LAK on r2SCAN geometries run on amorphous indium gallium oxide with an atomic In:Ga ratio of 2:1, O atom (bonded to 3 In and 1 Ga; 3.13 Å from the defect) at an O vacancy holding one H (charge +1; as H on metal; the missing O was bonded to 1 In and 2 Ga; nearest metals Ga at 1.9 Å, Ga at 2.5 Å, In at 2.6 Å, In at 2.9 Å and Ga at 3.6 Å) (remark: such values missed their lab check; a learned potential made the glass) finished: C_Q (e²qQ/h) of ¹⁷O = -1.73 MHz
HSE06 on r2SCAN geometries run on amorphous In-Ga-Zn oxide (In:Ga:Zn = 2:1:3), O atom (bonded to 1 In, 1 Ga and 1 Zn; 3.94 Å from the defect) at an O vacancy holding two H (charge 0; as two H on metals; the missing O was bonded to 2 In and 2 Zn; nearest metals In at 2.2 Å, In at 2.2 Å, Zn at 2.4 Å, Zn at 3.1 Å and Zn at 3.1 Å) (remark: such values missed their lab check; a learned potential made the glass) finished: C_Q (e²qQ/h) of ¹⁷O = 5.14 MHz
HSE06 on r2SCAN geometries run on amorphous gallium zinc oxide with an atomic Ga:Zn ratio of 2:1, O atom (bonded to 3 Ga; 3.53 Å from the defect) at interstitial H (charge +1; as a hydroxyl; nearest metals Zn at 2.3 Å, Ga at 2.4 Å, Ga at 2.9 Å, Zn at 3.0 Å and Ga at 3.1 Å) (remark: such values missed their lab check; a learned potential made the glass; includes a lasting rearrangement of the glass) finished: C_Q (e²qQ/h) of ¹⁷O = 7.02 MHz
DFT-r2SCAN run on In-Ga-Zn oxide (amorphous, 2:3:1 metal atomic ratio), O atom (bonded to 1 In, 1 Ga and 1 Zn; 3.94 Å from the defect) at an O vacancy (charge 0; the missing O was bonded to 1 In and 2 Ga; nearest metals Ga at 1.7 Å, Ga at 1.8 Å, In at 2.6 Å, In at 3.2 Å and Zn at 3.5 Å) (remark: such values missed their lab check; a learned potential made the glass) finished: C_Q (e²qQ/h) of ¹⁷O = -3.95 MHz, quadrupolar asymmetry = 0.88